First-principles data

With r2SCAN+rVV10//rev-vdW-DF2, we obtain for Mo((CH3)3CN)2 adsorbed on Si-terminated hexagonal MoSi2(10-11) (remark: the same calculation in rev-vdW-DF2 missed its lab check) a formation energy (against Mo(s), CH4(g), NH3(g) and H2(g)) of 4.84 eV.
Calculations on the reaction MoOF4 → MoOF3* + F* at a full inhibitor layer of (dimethylamino)trimethylsilane (bound by SiMe3(NMe2) + H* → SiC3H9* + C2H7N; 2.8 per nm²) on amorphous SiO2 with 4.1 OH per nm² (1.45 nm² cell) with ωB97M-V//r2SCAN+rVV10 (remark: not checked against measurements; a product has no bond to the surface, and might desorb; one patch of a glass that a learned potential made; the slab has a lower form) yield a reaction energy (from the separated reactants to the adsorbed products) of -0.65 eV.